Computed values

- adsorbed AlCl3 on alpha-cristobalite SiO2(101), 4.9 single SiOH/nm², undissociated, 0.61 molecules/nm²: RPBE-D3//r2SCAN+rVV10 (remark: the same calculation in r2SCAN+rVV10 missed its lab check; counts from the monomer, though the vapour can be largely dimers) adsorption energy, defined as E(adsorbate/surface) − E(surface) − E(free adsorbate) -1.38 eV